According to r2SCAN+rVV10, Al₂GeO in #122 has a mean density of states in a window of roughly ±0.2 eV centred on E_F of 0.059 states/eV per atom.
According to PET-OMat-S (machine-learned potential), CGe₂Si₂Zr in #44 (under biaxial strain of +1.5% in the (100) plane) has a lowest Γ-point phonon frequency excluding acoustic modes (imaginary reported as negative) of 55.43 cm⁻¹.
At the PET-MAD-S 1.6 (machine-learned potential) level, N₆Sc₅Y in #164 (remark: without LO-TO splitting) shows a top zone-centre optical mode of 654 cm⁻¹.
According to r2SCAN, CaPbSr₂Te₄ in #10 (+0.5% uniaxial strain parallel to [001]) has a lowest Γ-point phonon frequency excluding acoustic modes (imaginary reported as negative) of 41.15 cm⁻¹, a one-third of the trace of the high-frequency dielectric tensor of 7.007 and a n_avg (long-wavelength limit, mean over directions) of 2.647.